compound  system  method  remark  C_Q (e²qQ/h) of ¹⁷O [MHz]
amorphous InGaZnO4 of low density (5.24 g/cm³)  O atom (bonded to 2 In and 1 Ga at 1.81 to 2.31 Å), defect-free, quenched sample 3  r2SCAN with semicore states  such values missed their lab check; a learned potential made the glass  5.50